Simulation summary

HSE06 on r²SCAN geometries run on low-density amorphous InGaZnO₄ (4.75 g/cm³), O atom (bonded to 1 In, 1 Ga and 1 Zn; 3.34 Å from the defect) at interstitial H (charge +1; as a hydroxyl; nearest metals Zn at 2.6 Å, Zn at 2.6 Å and In at 3.1 Å) (remark: such values missed their lab check; a learned potential made the glass) finished: ¹⁷O NMR quadrupolar coupling parameter C_Q = 4.25 MHz